Calculations on the H–Ba complex (H_i–Ba_Hf) in m-HfO2 (charge -1, atom: Ba with 7 O at 2.35 to 2.62 Å and 1 H at 2.84 Å, part of the defect) with r²SCAN ΔSCF (remark: such values missed their lab check, which had only other elements) yield a Ba 3d core-level binding energy shift relative to substitutional Ba on the Hf site in charge state -2 of 0.32 eV, an initial-state Ba 3d binding-energy shift with respect to the Ba_Hf defect with charge -2 of 0.31 eV and a Ba 3d XPS shift due to final-state effects (referenced to barium substituting for hafnium in the -2 charge state) of 0.01 eV.